Calculated properties

| compound | system | theory | remark | ΔEr for forming the adsorbed products from the non-interacting reactants [eV] |
|---|---|---|---|---|
| pristine W(110) | reaction Hf(NMe2)4 → Hf(NMe2)3* + NMe2* (Hf(NMe2)4 = tetrakis(dimethylamido)hafnium) at a full inhibitor layer of aniline (bound by aniline → C6H6N* + ½ H2; 2.7 per nm²), less one molecule per cell,, 1.48 nm² of surface per supercell | rev-vdW-DF2//r2SCAN+rVV10 | not checked against measurements | 0.12 |